{"formula": "SrGe/AlN(0001) stack", "xc": "r2SCAN with HSE06 band edges", "remark": "this method failed its lab check", "n-type Schottky barrier [eV]": 1.41, "p-type Schottky barrier [eV]": 4.20}
{"formula": "Cu(001) on BN(0001) (layered boron nitride structure)", "xc": "r2SCAN+rVV10", "interfacial separation [Å]": 3.21}
{"formula": "a-SiO2/largely crystalline HfO2 with a layer of (Ac,Mg)Ox, Ac:Mg = 75:25", "xc": "r2SCAN meta-GGA", "remark": "a learned potential made the glass", "Vt shift [V]": -0.437, "added thickness [Å]": 2.903, "excess energy per cation over the crystalline oxide [eV]": -0.505}
{"formula": "interface between W(110) and fluorite-structured SrF2(110)", "xc": "r2SCAN+rVV10 with HSE06 band edges", "n-type Schottky barrier [eV]": 3.10}
{"formula": "Hf2Pd/SiGe(110) stack", "xc": "r2SCAN meta-GGA", "energy per unit interface area [J/m^2]": 0.37}
{"formula": "hexagonal GaN(10-10)/monoclinic V2O5(001) interface", "xc": "r2SCAN+rVV10 with HSE06 band edges", "valence band step from V2O5 to GaN [eV]": 1.62, "conduction band step from V2O5 to GaN [eV]": 1.99}
{"formula": "orthorhombic ZrO2(100) with a hexagonal YGa2(0001) overlayer", "xc": "r2SCAN+rVV10 with HSE06 band edges", "remark": "this method failed a lab check: a barrier's change between two metals on one substrate", "n-type Schottky barrier [eV]": 0.76, "p-type Schottky barrier [eV]": 4.75}
{"formula": "interface between CoAl(110) and rock salt-structured NaF(110)", "xc": "r2SCAN+rVV10 with HSE06 band edges", "n-type Schottky barrier [eV]": 2.67}
{"formula": "Hg0.5625Zn0.4375S0.9375Se0.0625/Hg0.4375Zn0.5625S on ZnSe(110)", "xc": "HSE06 with spin–orbit coupling", "conduction band step from Hg0.5625Zn0.4375S0.9375Se0.0625 to Hg0.4375Zn0.5625S [eV]": 0.182, "valence band step from Hg0.4375Zn0.5625S to Hg0.5625Zn0.4375S0.9375Se0.0625 [eV]": 0.146, "calculated band gap Eg of Hg0.5625Zn0.4375S0.9375Se0.0625 [eV]": 1.370, "calculated band gap Eg of Hg0.4375Zn0.5625S [eV]": 1.699}
{"formula": "Ni2B/In2AsP(001) stack", "xc": "r2SCAN with HSE06 band edges", "remark": "this method failed its lab check", "n-type Schottky barrier [eV]": 0.11, "p-type Schottky barrier [eV]": 0.64}
{"formula": "rhombohedral RbNdSe2(10-11) covered by monoclinic NbAs2(20-1)", "xc": "r2SCAN+rVV10", "minimum interfacial distance [Å]": 2.48, "interfacial dipole shift [eV]": 1.72}
{"formula": "Ba in W at 450 K", "xc": "r2SCAN meta-GGA", "grain-boundary segregation free energy ΔG_seg [eV]": -3.058, "solute segregation energy at the strongest trapping site [eV]": -4.056, "volume increase per atom of solute in solid solution [Å3]": 7.550}
{"formula": "In0.5Ga0.5P0.4375Sb0.5625/InAs on InAs(110)", "xc": "HSE06 with spin–orbit coupling", "conduction band step from In0.5Ga0.5P0.4375Sb0.5625 to InAs [eV]": -0.554, "valence band step from InAs to In0.5Ga0.5P0.4375Sb0.5625 [eV]": 0.309, "calculated band gap Eg of In0.5Ga0.5P0.4375Sb0.5625 [eV]": 0.545, "calculated band gap Eg of InAs [eV]": 0.300}
{"formula": "interface between Ru(0001) and Li-terminated γ-LiAlO2-structured LiAlO2(101)", "xc": "r2SCAN+rVV10 with HSE06 band edges", "n-type Schottky barrier [eV]": 2.69}
{"formula": "tetragonal ZrO2(001) covered by cubic YAg(100)", "xc": "r2SCAN+rVV10", "minimum interfacial distance [Å]": 2.31, "interfacial dipole shift [eV]": -0.64}
{"formula": "TiO2(100) (P4_2/mnm) covered by tetragonal K2MgH4(001)", "xc": "r2SCAN+rVV10", "separation work [J/m^2]": 0.28, "minimum interfacial distance [Å]": 2.73, "interfacial dipole shift [eV]": -1.78}